DFT results

monoclinic Mg2SnGe2O8 [C2/m] | SevenNet-l3i5 (machine-learned potential) (remark: doubtful: the cell and its end members may not have kept one structure) | enthalpy of mixing ΔH_mix from the C2/m end members Mg2Ge3O8 and Mg2Sn3O8: 17.09 meV atom⁻¹